Computed values

lithium tetrahydroborate (P42/m, tetragonal); DFT-r2SCAN; enthalpy of formation: -0.35 eV atom⁻¹ [observed: LiBH4 (Pnma): formation enthalpy -45.6 kcal/mol (298 K)]
ZrTi3N4 (Pm-3m, cubic); DFT-r2SCAN; magnetic moment per atom: 0.00 μB per atom
chalcopyrite-type zinc tin antimonide; G₀W₀@HSE06 with spin-orbit coupling; E_inv (G0W0, negative for inverted bands): 0.39 eV; G₀W₀ margin of the topological class: 0.39 eV; lasting inversion energy E_inv at the G_0W_0 level: 0.39 eV
Sc3Co3Sn2Ge (P-62m, hexagonal); DFT-r2SCAN; largest atom-resolved magnetic moment: 1.62 μB; magnetization: 0.00 T; absolute spin polarisation at the Fermi level: 0.00 %; min(E_non-FM) − EFM: -12.5 meV per magnetic atom
SrCo2GeO6 (Cmcm, orthorhombic); r2SCAN+U; magnetic moment per atom: 0.00 μB per atom
La3Co2Pd18Si6(001) slab (Immm, orthorhombic); DFT-r2SCAN; surface energy per unit area: 1.60 J/m^2
Zn2SeS (Pna21); DFT-HSE06; theoretical E_gap: 2.98 eV
LiCr4Se5(310) slab (I4/m, tetragonal); r2SCAN+rVV10; work function Φ: 4.36 eV
Y4InN5 (I4/m); DFT-r2SCAN; theoretical smallest direct gap: 1.82 eV
Ca3Al2F12 (Ia-3d, cubic); DFT-r2SCAN; rigidity modulus: 35 GPa; Young modulus: 89 GPa
Co8Ni5 (R-3m, rhombohedral); DFT-r2SCAN; magnetic moment per atom: 1.45 μB per atom
PdCuP (P-62m, hexagonal); r2SCAN+rVV10; mean atomic volume: 13.4 Å^3/atom
NbCoPd4 (Amm2); DFT-r2SCAN; magnetic moment per atom: 0.00 μB per atom
NiPt (Pmma, orthorhombic); DFT-r2SCAN; calculated density: 16.01 g cm⁻³; energy above the convex hull of competing phases: 38 meV/atom; cohesive energy per atom: 5.26 eV atom⁻¹; electronic density of states at the Fermi level N(EF): 0.86 per eV per atom
BiCdO2Br (I4mm, tetragonal); r2SCAN+rVV10; enthalpy of formation: -1.27 eV atom⁻¹
Al2MoO6 (P-31m, trigonal), non-spin-polarized; DFT-r2SCAN; theoretical smallest direct gap: 2.47 eV
SrMo6Se5S (Pm); r2SCAN+rVV10; calculated density: 6.33 g cm⁻³; energy above the convex hull of competing phases: 17 meV/atom; cohesive energy per atom: 5.02 eV atom⁻¹
ThFe2AlC (Cmcm, orthorhombic); DFT-r2SCAN; largest atom-resolved magnetic moment: 2.25 μB; magnetization: 0.00 T; absolute spin polarisation at the Fermi level: 0.00 %; min(E_non-FM) − EFM: -113 meV per magnetic atom
Nb7C2 (P21, monoclinic); DFT-r2SCAN; calculated density: 7.90 g cm⁻³; energy above the convex hull of competing phases: 150 meV/atom; cohesive energy per atom: 6.94 eV atom⁻¹; electronic density of states at the Fermi level N(EF): 0.68 per eV per atom
RbCuCoO2 (Fmmm, orthorhombic); r2SCAN+U; largest atom-resolved magnetic moment: 2.42 μB; magnetization: 0.00 T; min(E_non-FM) − EFM: -45 meV per magnetic atom
Nb6WBi(201) slab (Pm-3, cubic); DFT-r2SCAN; work function Φ: 3.99 eV
K3DyF6 (P-31m, trigonal); DFT-HSE06 (remark: 4f levels left out); theoretical E_gap: 8.26 eV
W3O8I2 (C2/c, monoclinic); r2SCANh; theoretical smallest direct gap: 1.05 eV; theoretical Eg^SOC: 0.83 eV; calculated density: 6.47 g cm⁻³; energy above the convex hull of competing phases: 10 meV/atom
ReN (Pm-3m); DFT-HSE06; theoretical E_gap: 0.00 eV
NiPd6Sn (Fm-3m, cubic), double counting: fixed, bands: pbesol, kelvin: 600; PBEsol+DMFT at 600 K with a fixed double counting; smaller of the magnetic-ion shares of the valence and conduction band edge states in DMFT, taken as 0 when no gap exists or a wide band sets it: 0.00 %
MnCo2P (Fm-3m), (331) surface; DFT-r2SCAN; work function Φ: 4.50 eV
AgCuSF6 (P-1, triclinic); r2SCAN+rVV10; largest atom-resolved magnetic moment: 0.75 μB; magnetization: 0.00 T; min(E_non-FM) − EFM: -29 meV per magnetic atom
NaNiMn12Fe3W6O36 (P1, triclinic); r2SCAN+U; calculated density: 6.34 g cm⁻³; energy above the convex hull of competing phases: 71 meV/atom
Y2SbTeCl (R3m, rhombohedral); r2SCAN+rVV10; bulk modulus B: 33 GPa
Ge2N (Pm, monoclinic); DFT-r2SCAN; magnetic moment per atom: 0.00 μB per atom
ScZrN (P3m1, trigonal); DFT-r2SCAN; enthalpy of formation: -1.36 eV atom⁻¹
Hg4Se3IF (P-43m); r2SCAN+rVV10; magnetic moment per atom: 0.00 μB per atom